First-principles data

Crystal; Space group; Functional; Wavenumber ν̃ of the most intense IR line [1/cm]; Intensity of the strongest IR band [km/mol]; Summed IR intensity ΣI_IR [km/mol]; Frequency of the highest polar LO mode [1/cm]
Sr2CaMoN4; Pmn21; r2SCAN; 619; 2153; 8054; 861
tetragonal ZnAl2S4; I-42m; r2SCAN; 413; 881; 2849; 527
triclinic AuSb2F12; P-1; r²SCAN+rVV10 and HSE06; 461; 409; 2925; 720
orthorhombic SrSi2O5; Cmce; r2SCAN; 633; 902; 6440; 1123